Computed values

| Crystal | Case | Method | Remark | Segregation energy from its most stable site in bulk Ir (negative if bound) (most stable site) [eV] |
|---|---|---|---|---|
| Ag at the Σ5(001) twist GB in fcc Ir | number of solute atoms per unit GB area = 1.35 nm⁻² | r2SCAN | this method missed its lab check | -0.88 |